First-principles data

[DFT (r2SCAN)] Sr₃Te₄O₁₁ (space group #2): 5s-projected electron count per Te site in the occupied bands = 1.3, Te 5s-band center vs. VBM (occupied states) = -8.05 eV, 5p-projected electron count per Te site in the occupied bands = 2.0, Te 5p-band center vs. VBM (occupied states) = -3.95 eV, 2p-projected electron count per O site in the occupied bands = 5.1, O 2p-band center vs. VBM (occupied states) = -2.21 eV
[DFT (r2SCAN)] ordered Mg₀.₂Zn₀.₈Ga (space group #12): 3d-projected electron count per Zn site in the occupied bands = 10, E_F-referenced center of mass of the occupied Zn 3d partial DOS = -7.91 eV, 4s-projected electron count per Ga site in the occupied bands = 1.3, E_F-referenced center of mass of the occupied Ga 4s partial DOS = -6.53 eV, 4p-projected electron count per Ga site in the occupied bands = 2.7, E_F-referenced center of mass of the occupied Ga 4p partial DOS = -3.74 eV
[DFT (r2SCAN)] LaBi2O4I (space group P4/mmm): 6p-projected electron count per Bi site in the occupied bands = 1.5, Bi 6p-band center vs. VBM (occupied states) = -3.52 eV, 2p-projected electron count per O site in the occupied bands = 4.9, O 2p-band center vs. VBM (occupied states) = -2.32 eV, 5p-projected electron count per I site in the occupied bands = 5.5, I 5p-band center vs. VBM (occupied states) = -1.27 eV
[DFT (r2SCAN)] NpAm4O10 (space group I4/mmm): 5f-projected electron count per Am site in the occupied bands = 6.0, E_F-referenced center of mass of the occupied Am 5f partial DOS = -1.35 eV, 2p-projected electron count per O site in the occupied bands = 4.6, E_F-referenced center of mass of the occupied O 2p partial DOS = -3.54 eV
[r2SCAN+U+rVV10] NiC₄O₄·6H₂O (space group #14): 2p-projected electron count per O site in the occupied bands = 4.9, O 2p-band center vs. VBM (occupied states) = -3.76 eV
[r2SCAN+rVV10] K2SmBiSe4 (space group P2/m): 4p-projected electron count per Se site in the occupied bands = 4.9, Se 4p-band center vs. VBM (occupied states) = -1.42 eV
[DFT (r2SCAN)] TiZnSn (space group #38): 5p-projected electron count per Sn site in the occupied bands = 3.3, E_F-referenced center of mass of the occupied Sn 5p partial DOS = -3.68 eV
[r2SCAN+rVV10] La₆As₂N (space group #14): 4p-projected electron count per As site in the occupied bands = 3.7, E_F-referenced center of mass of the occupied As 4p partial DOS = -2.77 eV, 2p-projected electron count per N site in the occupied bands = 3.8, E_F-referenced center of mass of the occupied N 2p partial DOS = -3.29 eV
[DFT (r2SCAN)] CoNiCuAl (space group #216): 3p-projected electron count per Al site in the occupied bands = 2.7, E_F-referenced center of mass of the occupied Al 3p partial DOS = -3.95 eV
[DFT (r2SCAN)] Ho₂ZnS₄ (space group #62): 5d-projected electron count per Ho site in the occupied bands = 1.7, 3d-projected electron count per Zn site in the occupied bands = 10, Zn 3d-band center vs. VBM (occupied states) = -5.94 eV, 3p-projected electron count per S site in the occupied bands = 4.9, S 3p-band center vs. VBM (occupied states) = -1.86 eV
[r2SCAN+rVV10] Sn2TaNbTe4 (space group P-6m2): 5s-projected electron count per Sn site in the occupied bands = 1.8, E_F-referenced center of mass of the occupied Sn 5s partial DOS = -6.53 eV, 5p-projected electron count per Sn site in the occupied bands = 2.2, E_F-referenced center of mass of the occupied Sn 5p partial DOS = -2.60 eV, 5d-projected electron count per Ta site in the occupied bands = 4.2, E_F-referenced center of mass of the occupied Ta 5d partial DOS = -2.38 eV
[DFT (r2SCAN)] Ta₂Se₃ (space group #12): 5d-projected electron count per Ta site in the occupied bands = 4.0, E_F-referenced center of mass of the occupied Ta 5d partial DOS = -3.02 eV, 4p-projected electron count per Se site in the occupied bands = 4.4, E_F-referenced center of mass of the occupied Se 4p partial DOS = -4.07 eV
[DFT (r2SCAN)] monoclinic Ca₂Nb₂O₇: 4d-projected electron count per Nb site in the occupied bands = 2.6, Nb 4d-band center vs. VBM (occupied states) = -3.26 eV, 2p-projected electron count per O site in the occupied bands = 5.0, O 2p-band center vs. VBM (occupied states) = -1.81 eV
[DFT (r2SCAN)] YGaTeO₆ (space group #163): 4d-projected electron count per Y site in the occupied bands = 1.0, Y 4d-band center vs. VBM (occupied states) = -2.59 eV, 4s-projected electron count per Ga site in the occupied bands = 0.5, Ga 4s-band center vs. VBM (occupied states) = -5.31 eV, 4p-projected electron count per Ga site in the occupied bands = 0.7, Ga 4p-band center vs. VBM (occupied states) = -3.35 eV
[DFT (r2SCAN)] Mn₄Pt₁₅Sn (space group #123): 5p-projected electron count per Sn site in the occupied bands = 2.5, E_F-referenced center of mass of the occupied Sn 5p partial DOS = -5.30 eV
[r2SCAN+rVV10] TaNiS₅ (space group #63): 3d-projected electron count per Ni site in the occupied bands = 8.5, E_F-referenced center of mass of the occupied Ni 3d partial DOS = -2.64 eV, 5d-projected electron count per Ta site in the occupied bands = 3.7, 3p-projected electron count per S site in the occupied bands = 4.4, E_F-referenced center of mass of the occupied S 3p partial DOS = -3.13 eV